Calculated properties

Calculations on alpha-V2Zn3O8 with DFT (r2SCAN) yield an avg. Bader vol. (Zn) of 8.5 Å^3, an avg. Bader vol. (V) of 7.5 Å^3 and an avg. Bader vol. (O) of 12.9 Å^3.
Calculations on CuMgIn4S8 in R3m with DFT (r2SCAN) yield a shear elastic modulus of 24.1 GPa, an E of 65.2 GPa, a Poisson coefficient of 0.35, a D_calc of 4.41 g/cm³, a K of 74.7 GPa and a Ranganathan–Ostoja-Starzewski anisotropy index of 0.81.